Simulation summary

compound, system, method, remark, shortest bond length Mo-Mo [Å], longest bond length Mo-Mo [Å], shortest bond length Mo-C (to the adsorbate) [Å], longest bond length Mo-C (to the adsorbate) [Å]
bare Mo(110), "surface Mo atom (bonded to 10 Mo, and to 3 C of the adsorbate; level with the adsorbate-free surface's top heavy atom) beside the adsorbed product of the step aniline → NHPh* + H* (aniline dissociates at a bond to H), coverage 0.89 per nm²", r2SCAN+rVV10, the product may have lower forms, 2.64, 3.19, 2.20, 2.56